DFT results

Within DFT-r2SCAN, MgRh₂ (Fd3̄m, #227) is found to have a density of states within about 0.4 eV of the Fermi energy of 0.956 states/eV per atom. Cu at the Co position (Cu_Co) in CoPtNi₂ (I4/mmm, #139) (1/8 substitution) was studied in optB88-vdW, where its density of states within about 0.4 eV of the Fermi energy equals 1.365 states/eV per atom, its spin polarization P close to the Fermi level equals -53.82 %, its total magnetization of the cell equals 24.84 μ_B and its largest local magnetic moment (spin contribution) equals 1.801 μ_B. A neutral Y-on-Co antisite (Y_Co) in Y₃Fe₂Co₆Ni (C2/m, #12) (periodic cell with 36 atoms) was studied in DFT-r2SCAN, where its density of states within about 0.4 eV of the Fermi energy equals 0.844 states/eV per atom, its spin polarization P close to the Fermi level equals -46.44 %, its total magnetization of the cell equals 37.28 μ_B and its largest local magnetic moment (spin contribution) equals 2.852 μ_B. Ga at the Si position (Ga_Si) (next to 1 Ge, 4 Si and 5 W) in WGeSi (P4mm, #99) (1/16 substitution) was studied in r²SCAN+D3(BJ)-ATM, where its density of states within about 0.4 eV of the Fermi energy equals 0.181 states/eV per atom. Within DFT-r2SCAN, Zr4VMo5Ir2 (Amm2) is found to have a density of states within about 0.4 eV of the Fermi energy of 0.761 states/eV per atom and a mixing enthalpy with respect to P63/mmc Zr₂V₃Ir and P63/mmc Zr₂Mo₃Ir of -10.50 meV per atom. O at the C position (O_C) in Nb₂C (P3̄m1, #164) (1/9 substitution) was studied in AM05, where its density of states within about 0.4 eV of the Fermi energy equals 0.467 states/eV per atom. Within DFT-r2SCAN, BaSrCaFeO6 (F-43m) is found to have a density of states within about 0.4 eV of the Fermi energy of 0.357 states/eV per atom, a spin polarization P close to the Fermi level of -87.10 % and a largest local magnetic moment (spin contribution) of 2.395 μ_B. Sc₂RuCo (Fm3̄m, #225) was studied in DFT-r2SCAN, where its density of states within about 0.4 eV of the Fermi energy equals 0.605 states/eV per atom. Within DFT-PBEsol, a neutral Fe vacancy (V_Fe) (site 4 of 4) in NbFe₈Al₃ (P3m1, #156) (periodic cell with 36 atoms) is found to have a density of states within about 0.4 eV of the Fermi energy of 1.044 states/eV per atom, a spin polarization P close to the Fermi level of -1.64 %, a total magnetization of the cell of 25.6 μ_B and a largest local magnetic moment (spin contribution) of 1.667 μ_B. Within DFT-HSE06, a neutral Ti interstitial in Zr3Ti2Pt3 (P63/mcm) (32-atom cell) is found to have a density of states within about 0.4 eV of the Fermi energy of 0.693 states/eV per atom. Within DFT-PBEsol, Zn at the Ag position (Zn_Ag) in Mg₄RhAg (P4/mmm, #123) (1/4 substitution) (remark: doubtful) is found to have a density of states within about 0.4 eV of the Fermi energy of 0.329 states/eV per atom. A neutral Ca-on-Mg antisite (Ca_Mg) in Ca₅Mg (P6̄2m, #189) (periodic cell with 36 atoms) was studied in r²SCAN+D3(BJ)-ATM, where its density of states within about 0.4 eV of the Fermi energy equals 1.083 states/eV per atom. Within DFT-PBEsol, Pd at the Cu position (Pd_Cu) (site 1 of 3) in AgCu₃Al₆ (P3m1, #156) (1/12 substitution) is found to have a density of states within about 0.4 eV of the Fermi energy of 0.274 states/eV per atom. Within optB88-vdW, Rh3CoNi3Al7 (P1) is found to have a density of states within about 0.4 eV of the Fermi energy of 0.503 states/eV per atom. A neutral Fe-on-Ge antisite (Fe_Ge) (site 2 of 3) in MgFe₆Ge₆ (P6/mmm, #191) (periodic cell with 39 atoms) was studied in DFT-PBEsol, where its density of states within about 0.4 eV of the Fermi energy equals 0.786 states/eV per atom, its spin polarization P close to the Fermi level equals -47.39 %, its total magnetization of the cell equals 26.62 μ_B and its largest local magnetic moment (spin contribution) equals 2.752 μ_B. Ca3Pt7Al2 (C2/m) was studied in BEEF-vdW, where its density of states within about 0.4 eV of the Fermi energy equals 0.425 states/eV per atom.